Computed values

According to PBE+D3(BJ), MgCdZn2O4 (Amm2) has a hole conductivity effective mass (directional harmonic mean) of 0.526 m_e and a mixing enthalpy with respect to Cmmm MgZnO2 and Cmmm CdZnO2 of 16.62 meV atom⁻¹.